crystal & symmetry & system & method & result & measured \\
\hline
Sn3S2Se & No. 15 & - & DFT (PBEsol) & average volume per atom 24.4 Å3/atom & - \\
YScO3 & P3m1 & - & DFT (PBEsol) & calculated energy band gap 3.53 eV & YScO3 (phase not stated): band gap 5.8 eV (film, co-sputtered on Ge) \\
ordered Al0.5In1.5O3 & No. 8 & - & r²SCAN+D3(BJ) & m_h* (harmonic average over directions) 1.452 m₀ & - \\
LaBiAl2O6 & No. 132 & - & DFT (PBEsol) & m_h* (harmonic average over directions) 1.029 m₀ & - \\
GeSSe & No. 156 & -2.4% biaxial strain in (0001), no Poisson relaxation & SevenNet-l3i5+D3(BJ) (machine-learned potential) & lowest zone-centre optic mode frequency (negative when imaginary) 140.8 cm⁻¹ & - \\
HfNbCN & No. 123 & - & PBE+rVV10L & calculated energy band gap 0.00 eV & - \\
Li8GeO6 & No. 148 & - & SevenNet-l3i5+D3(BJ) (machine-learned potential) & elastic stiffness c44 80.21 GPa; VRH Poisson's ratio 0.231; longitudinal sound velocity v_l (polycrystalline) 7.854 km s⁻¹; transverse sound velocity v_t of the polycrystalline aggregate 4.643 km s⁻¹; Θ_D (elastic) 767.2 K & - \\
ordered Si0.5Ge0.5 & No. 8 & biaxial ε_∥ = +3%, (001) plane & r²SCAN+rVV10 & average volume per atom 22.3 Å3/atom & - \\
Sr2LaRuO6 & No. 148 & biaxial ε_∥ = -1.5%, (11-20) plane & DFT (PBE) & net magnetization 0.30 μ_B/atom & - \\
In2AlSbAs2 & I-4m2 & -3% biaxial strain in the (001) plane & DFT (PBE) & average volume per atom 28.6 Å3/atom & - \\
TiAlC2 & P4/mmm & - & DFT (PBE) & D(E) averaged from about 0.2 eV below to about 0.2 eV above E_F 0.531 states/eV per atom; mean Fermi velocity ⟨v_F⟩ 4.228 10⁵ m/s; Hill-averaged shear modulus G_H 109.7 GPa; Hill Young's modulus E_H 281.1 GPa; elastic stiffness c11 376.7 GPa; elastic stiffness c12 153.0 GPa & - \\
NbTi2Si2Ge & P2/m & +4.5% biaxial strain in the (001) plane & WC & D(E) averaged from about 0.2 eV below to about 0.2 eV above E_F 0.588 states/eV per atom & - \\
ordered Al0.75In0.25N & No. 215 & at 3 GPa & DFT (PBEsol) & calculated energy band gap 2.44 eV & - \\
CoNiO4 & - & 2D sheet, uniaxial strain ε_xx = -1%, x ∥ shortest lattice vector & WC & net magnetization 0.16 μ_B/atom & - \\
AlB3N2As2 & No. 25 & - & optB88-vdW & average volume per atom 14.1 Å3/atom & - \\
SrCdSn2O6 & No. 146 & - & DFT (PBEsol) & m_h* (harmonic average over directions) 2.165 m₀ & - \\